Computed values

Formula  Symmetry  Method  Remark  Result
Ag6Pb3ZnFe2S12  No. 82  r²SCAN  the magnetic order is undecided  net magnetic moment μ 0.34 μB/atom
Zr3O3N2  Cmcm  HSE06+D3  -  calculated smallest direct gap 4.29 eV; theoretical density 5.22 g/cc; signed distance to the hull of all other phases (positive above) 46 meV/atom
Sn5W8O22  No. 176  HSE06 with spin-orbit coupling where it matters, over all directions  -  effective mass of electrons 4.68 m0
Zn2GeS4  No. 121  r²SCAN  -  electronic contribution to the dielectric constant from r2SCAN 5.46
Ba4OF3  No. 166  r²SCAN  -  rms group velocity of electrons at the Fermi energy 3.79 10⁵ m/s; ωp (E ∥ a) 3.04 eV; plasma frequency along the b axis 3.04 eV; plasma energy along the c direction 1.54 eV
Ti4AgCdC2  No. 187  r²SCAN  -  cell volume per atom 14.5 Å³/atom
NiSi3P4  No. 121  r2SCAN+rVV10  -  calculated band gap 0.42 eV
Ta3GaC2  P63/mmc  r²SCAN  -  formation energy from the elements -0.63 eV per atom
NaCo2(SeO4)2(OH)·H2O  No. 8  r2SCAN+rVV10  -  bulk modulus B 66 GPa
AlSiSe3  No. 162  r2SCAN+rVV10  -  modulus of rigidity (G) 21 GPa; Young's modulus (Y) 54 GPa
CsErSe2  No. 166  HSEsol, of the electrons alone, at long wavelengths  -  Δn 0.151; index of refraction (n) 2.256
BaCuScS3  Cmcm  derived from AMSET without the carriers' screening of phonons (r2SCAN's bands fitted to HSE06's, with spin-orbit coupling), and from the phonons' Boltzmann equation (r2SCAN)  -  dimensionless figure of merit at 600 K, optimised over electron concentration, with the phonon thermal conductivity scaled from 300 K 0.13